Calculations on a (100) film of CoZnSn (ca. 10 Å thick, in the ordered crystal's own setting) with r2SCAN yield a calculated band gap of 0.0 eV. With HISS, we obtain for ZrAuCu in P-6m2, #187 a calculated band gap of 0.0 eV. Calculations on the (010) surface of CdHgZnSe3 in Cm (8.4 Å film) with LDA yield a calculated band gap of 1.3 eV. Calculations on Ti₂Nb₂In in C2/m, #12 with HSE12s yield a calculated band gap of 0.0 eV.